According to r²SCAN, AgAl5Cu2Ni2 in C2/m (+2.4% biaxial (010) strain at constant perpendicular cell length) has an average nearest-neighbor distance ⟨d_NN⟩ of 2.491 Å, a shortest bond length from Ni to its first coordination sphere of 2.428 Å and a longest center-to-vertex distance in the Ni coordination polyhedron of 2.853 Å.
At the LAK level, CoFe3NiPt in Pm shows a N(E) within ~0.2 eV of E_F of 0.501 states/eV per atom, a spin polarisation near the Fermi level of -57.29 % and a highest spin moment of any atom of 3.033 μ_B.